{"compound": "Ru5 Ti3", "space_group": "Im-3m", "system": "keeping the Ti3Fe5 lattice", "method": "DFT (r2SCAN)", "average DOS within approximately ±0.2 eV of the Fermi level [states/eV per atom]": 0.646, "DOS spin polarization near E_F [%]": -20.60, "highest spin moment of any atom [μB]": 0.924}
{"compound": "Re1 S2 Se2 V1", "space_group": "P-6m2", "method": "DFT (LDA)", "average DOS within approximately ±0.2 eV of the Fermi level [states/eV per atom]": 0.916, "highest spin moment of any atom [μB]": 0.000, "DOS spin polarization near E_F [%]": -9.71}